compound, symmetry, method, result
As4Te5Se, Cm, HSE, theoretical direct gap E_g^dir 0.56 eV
Mg2BaN2, No. 164, HSE, theoretical direct gap E_g^dir 2.29 eV; theoretical band gap with SOC 1.93 eV
Ga2MgSiN4, No. 31, HSE, theoretical direct gap E_g^dir 4.56 eV; theoretical band gap with SOC 4.48 eV
PbIn2O5, Pnma, HSE, theoretical direct gap E_g^dir 1.59 eV; theoretical band gap with SOC 1.58 eV; density 7.98 g cm⁻³; signed distance to the hull of all other phases (positive above) 99 meV/atom